Calculated properties

When Pt₂NbSeS₂Te₃ (Cm) is calculated with vdW-DF2 (remark: doubtful: it includes the strain energy of another functional's geometry), the ΔE_mix vs. Cm NbPt₂Se₃Te₃ and Cm NbPt₂S₃Te₃ is -12.70 meV per atom.